compound; symmetry; case; method; remark; result
a shorted capacitor of polar (Pca21) Hf0.5Zr0.5O2 (001) between Ta-ended TaN(111) electrodes; -; 8 cation planes thick, ordered alloy, rock-salt TaN strained to fit the film, abrupt single-domain model, polarization counted from cubic fluorite, with 1/2 N added for each outermost cation at its top interface, polarized away from the top interface; PBEsol with a finer k-mesh on r²SCAN+rVV10 geometries; "not checked against measurements; an electrode reconstructed; an electrode reconstructed in the reference capacitor; includes any change in the interface's reconstruction"; ΔE vs. the stoichiometric interface (ref. N₂, 0 K, uncorrected) -3.92 eV per N added
interstitial-type O defect near the boundary of non-crystalline HfO₂ on non-crystalline InGa₃Zn₂O₈; -; 0.0 Å from interface 2 on the amorphous HfO₂ side, 2 O neighbours at q = +2, 2 Hf, 1 In and 1 Zn neighbours at q = -2; HISS; "one site in one model; includes a wider rearrangement of the stack; the defect moves or rebonds away from this site; not converged with the cell's size; its depth differs with its charge; the same calculation in HSE06 missed its lab check"; effective correlation energy U_eff at charge state 0 0.95 eV
GaAlAs2 (P-4m2) with Te on 1.56% of the As sites (3.4×10²⁰ cm⁻³); -; ordered alloy, periodic array of neutral dopants, at the undoped r2SCAN lattice, no spin-orbit coupling; LAK on r²SCAN geometries; not checked against measurements; "folding-corrected band slope dE/dk at the Fermi surface relative to the undoped band's 1; spectral weight of the band crossing E_F after unfolding 98 %; tellurium admixture in the band at the Fermi energy 1.8 %; fraction of the band on the replaced host atom prior to doping, at the Fermi surface 0.6 %"
fluorinated anatase TiO2(001), with 4.7 terminal F per nm²; -; recoil ejection of O from the surface, momentum imparted along the outward normal to O lying 1.90 Å below the uppermost atom and held to the surface by 3 O-Ti bonds, 1.28 nm² surface cell at 0 K; DFT (r2SCAN); not checked against measurements; single-point removal energy of neutral O with no geometry optimization 8.62 eV
bare (-111) surface of monoclinic HfO₂; -; band of the Mo-Cl stretch of Cl bonded to Mo (one mode per cell) at the reacting site after the step MoCl5 → MoCl4* + Cl*, 1.3 nm² surface cell; r²SCAN+rVV10; "such values missed their lab check in r2SCAN+rVV10; the product may have lower forms"; harmonic frequency 423 cm⁻¹
perovskite SrZrO3 with 1 Sc for Zr and 1 Nb for Zr in 8 formula units; -; lowest arrangement found, stress-free, space group P-1, pseudocubic axes a ≤ b ≤ c, single domain at 0 K and fixed strain; r²SCAN+rVV10 with PBEsol's Born charges and ε∞; this method missed its lab check; "orientationally averaged static dielectric constant 40.0; ε_a(0) 36.4; static dielectric constant along b 42.2; static dielectric tensor component ε_cc 41.3"
EtOH adsorbed on bare Cu(110); -; coverage 0.93 per nm², intact; rev-vdW-DF2; the same calculation in r2SCAN+rVV10 missed its lab check; adsorption energy, negative when adsorption is favourable -0.68 eV
amorphous phase of In-Ga-Zn-O with 1:3:2 cation stoichiometry; -; "O atom (bonded to 3 Ga; 2.24 Å from the defect) at interstitial H (charge -1; as a hydroxyl; nearest metals Zn at 2.7 Å, Ga at 2.7 Å, Ga at 2.9 Å, In at 2.9 Å and Ga at 3.2 Å)"; DFT (r2SCAN); "such values missed their lab check; a learned potential made the glass; metals trap two of the electrons, and in HSE06 such forms are almost never as stable as charge +1"; "¹⁷O quadrupolar coupling constant C_Q -4.93 MHz; asymmetry η_Q of the quadrupole coupling tensor 0.62"
the reaction Al(CH3)3* → Al(CH3)2* + CH3* on Al-terminated γ-TiAl(110) precovered with 4.4 N(CH3)2 per nm²; -; 1.37 nm² cell; optB88-vdW//rev-vdW-DF2; "this method puts whole depositions too far uphill; an adsorbed state may be short-lived; it may split as it lands; the layer rearranges into a higher form than its reference, and a lower one may exist"; ΔE_r (each adsorbed species calculated separately) 0.05 eV
Al(111)/w-AlN(0001)/Al(111) capacitor in short circuit; -; monodomain ferroelectric 12 cation layers thick, fcc Al strained to be commensurate with it, sharp interfaces, layers indexed from the interface where P points into the film; r²SCAN+rVV10; "not checked against measurements; an electrode reconstructed"; "average Bader charge of the cations in cation plane 7 2.40 e; average Bader charge of the cations in cation plane 8 2.40 e; average Bader charge of the cations in cation plane 9 2.40 e; average Bader charge of the cations in cation plane 10 2.40 e; average Bader charge of the cations in cation plane 11 2.40 e; average Bader charge of the cations in cation plane 12 2.12 e"
amorphous phase of In-Ga-Zn-O with 1:3:6 cation stoichiometry; -; "O atom (bonded to 2 Ga and 1 Zn; 2.79 Å from the defect) at interstitial H (charge -1; as a hydroxyl; nearest metals Zn at 2.5 Å, Ga at 2.5 Å, Zn at 2.5 Å, Ga at 2.7 Å and Zn at 3.0 Å)"; DFT (r2SCAN); "not checked against measurements; a learned potential made the glass; metals trap two of the electrons, and in HSE06 such forms are almost never as stable as charge +1; includes a lasting rearrangement of the glass; without the cell's charged background, about 0.2 eV higher per unit of positive charge; with the core hole its sign may differ"; "initial-state ΔBE(O 1s) vs. the O mean in the defect-free film -0.33 eV; initial-state O 1s core-level shift (CLS) from the same atom's binding energy in the pristine structure -0.26 eV"
quartz (silica); P3₂21, No. 154; complex formed by a substitutional zirconium impurity at the silicon site and a substitutional fluorine impurity at the oxygen site, charge 0, spin 1/2, about C1 symmetry, nucleus: Zr with 3 O at 1.92 to 1.95 Å and 1 F at 2.24 Å, part of the defect and with the most spin; DD-PBE0 on HSE06 geometries; this charge is never the stable one; net spin within the atom's Voronoi cell 0.496 electrons
In₂O₃ (Ia-3) doped with phosphorus to 9.5×10²⁰ cm⁻³ (3.12% of the indium sites); -; periodically repeated neutral dopants, site with 6 O neighbors and point symmetry 2, r2SCAN lattice constants of the pristine host, no SOC; LAK on r²SCAN geometries; the same calculation in HSE06 missed its lab check; "calculated bandgap shift of the undoped host with the same number of added electrons and a uniform compensating background -0.015 eV; increase in the absorption threshold energy on adding the same number of electrons to the undoped host in jellium 1.671 eV; electron optical effective mass (undoped host, same electron concentration, jellium background) 0.462 mₑ; unscreened free-carrier plasma energy of the undoped crystal with as many electrons and a uniform neutralising background 2.39 eV"
H_i in low-density a-InGaZnO₄ (ρ = 4.75 g/cm³); -; realization no. 8 of the 168-atom cell; DD-PBE0 + transition-state theory with r²SCAN prefactors; "a learned potential made the glass; the activation energy is too high, to judge by measurements"; log₁₀(D₀ / cm² s⁻¹) for charge state +1, 100–400 °C -1.8
hydroxylated α-Al₂O₃(0001) termination with 15.3 μ-OH/nm²; -; "C atom (in C12H29N3Ta; bonded to N and 3 C) of the adsorbed product of the step O-H* + Ta(NtBu)(NEt2)3 → O-Ta(NtBu)(NEt2)2* + HNEt2, adsorbed at a surface density of 0.73 × 10¹⁴ per cm²"; HSE06 ΔSCF on r²SCAN+rVV10 geometries; "its lab check passed, but had no case like this; the product may have lower forms"; C 1s core ionization energy (relative to the vacuum level of the surface with no adsorbate, calibrated using one experimental peak) 289.81 eV
the reaction chd* → cyclo[CH2CHCHCHCHCH]* + H* on Ru(0001) precovered with 2.9 CH2CHCH2 per nm²; -; 1.02 nm² cell, chd: 1,3-cyclohexadiene; rev-vdW-DF2; this method missed its lab check on clean surfaces' barriers; "intrinsic activation energy of the surface step, from the adsorbed reactant 0.21 eV; transition-state energy relative to that on the clean surface, both referenced to the gas phase 0.91 eV"
(111)-oriented SrF₂ surface; -; reaction Sr(NH2)* + F* → Sr vacancy + SrF(NH2)(g) at a top Sr atom (originally bonded to 7 F), 1.29 nm² supercell; HSE06-D3(BJ)//r²SCAN+rVV10; not checked against measurements; energy to desorb the etch product 6.34 eV
Mo(CH₂CHCHCH₂)₃* → Mo(CH₂CHCHCH₂)₂(CH₂CHCCH₂)* + H* on Mo(110) precovered with 9.1 NH/nm²; -; supercell area of 1.75 nm²; harmonic transition-state theory on RPBE//rev-vdW-DF2; "an adsorbed state may be short-lived; the layer has a lower arrangement that the search missed; may be too fast, as any rise to the separated fragments isn't counted; the reactant is unbound in this method, so this means little"; "log10 of the forward rate constant in s⁻¹ at 200 °C 6.0; log10 of the forward rate constant in s⁻¹ at 300 °C 7.2; log10 of the forward rate constant in s⁻¹ at 400 °C 8.1"
rhodium aluminide (RhAl); Pm-3m, No. 221; helium interstitial defect, energetically preferred site, He with 1 Al and 1 Rh neighbors; DFT (r2SCAN); -; "He LVM energy (lowest of 3 modes, fixed host) 55 meV; second-lowest of the three local vibrational mode energies of He (host atoms fixed) 55 meV; highest vibrational mode energy ħω of He (host atoms fixed) 136 meV"
monoclinic arsenic triselenide; -; substitutional tellurium impurity at the selenium site, site 4e (2 × As, mean bond length 2.45 Å); r²SCAN+rVV10; -; Bader charge of the Te atom in charge state 0 0.00 e
vitreous HfSiO₄; -; reaction Hf-O + CH3OH → Hf-OCH3 + H-O of one molecule with one Hf-O bond, for one 2.11 Å Hf–O linkage taken as typical, its attacked Hf having 6 bonds to O and its outgoing O having 1 to Si and 2 to Hf, at 92° and 135° to the linkage; r²SCAN on r²SCAN+rVV10 geometries; "barely checked against measurements; a learned potential made the glass; other bonds change too; probably about 0.2 eV too low, to judge by coupled cluster on molecules; the search is unsure in glasses with a metal; the attacked bond doesn't fully break"; "E(TS) − E(free molecule) − E(empty glass) 1.88 eV; barrier height from the molecule's lowest-energy configuration adjacent to the bond 1.12 eV"
Al₇BN₈; Cm, No. 8; iron interstitial defect, alloy with an ordered atomic arrangement; r²SCAN with HSE06 band edges; "a lower state may be missing; less sure for a partly filled d or f shell; the host's gap may be too narrow"; "double acceptor level (1−/2−) above E_v 4.49 eV; double acceptor level (1−/2−) below E_c 0.59 eV"
Pca2₁ HfO₂ with 12.5% Ce on the cation sites; -; lattice-matched to the polar phase's (111) plane under -2% biaxial strain, own minimum-energy orientation, cation disorder from a single Hf₂₈Ce₄O₆₄ SQS; r²SCAN+rVV10; -; "Bader charge of Ce (average) 2.41 e; Bader charge of Hf (average) 2.73 e; Bader charge of O (average) -1.34 e"
Ga₃AlP₄; P-43m, No. 215; substitutional manganese impurity at the aluminum site, alloy with an ordered atomic arrangement; hybrid DFT (HSE06); "less sure for a partly filled d or f shell; this method missed its lab check"; "acceptor level (0/1−) above E_v 0.43 eV; acceptor level (0/1−) below E_c 1.86 eV"